Computed values

Within HSE06, VAl8 (space group I4/mmm) (remark: doubtful) is found to have an atomic volume of 15.9 Å^3/atom.
Within PET-OMat-S (machine-learned potential), Au3Ge (space group Imm2) is found to have an atomic volume of 18.7 Å^3/atom.
Within PBEsol, CsBrF2 (space group R-3m) is found to have an atomic volume of 30.7 Å^3/atom.
Within PBEsol, MoCu3 (space group Pm-3n) is found to have an atomic volume of 13.1 Å^3/atom.
IrPtNi2Si5 (space group Imm2) was studied in PBEsol, where its atomic volume equals 14.0 Å^3/atom.
SiSn (space group P63mc) was studied in r²SCAN, where its atomic volume equals 27.2 Å^3/atom.
Within PBEsol, Pd6Si (space group P4/mmm) (4 GPa) is found to have an atomic volume of 14.5 Å^3/atom.
Within MACE-MPA-0 (machine-learned potential), Ga6O (space group R-3m) is found to have an atomic volume of 21.2 Å^3/atom.